First-principles data

Ga vacancy near the Si<sub>3</sub>N<sub>4</sub> interface on both polar faces of Al<sub>0.25</sub>Ga<sub>0.75</sub>N, 3.2 Å into the Al0.25Ga0.75N from interface 1, the metal face, (0001), of Al0.25Ga0.75N against Si3N4 | DFT-r2SCAN (remark: one site in one model; one charge is only metastable; a broken-symmetry spin state; the same calculation in HSE06 missed its lab check) | transition level above valence band of Al0.25Ga0.75N (+1/0) -0.17 eV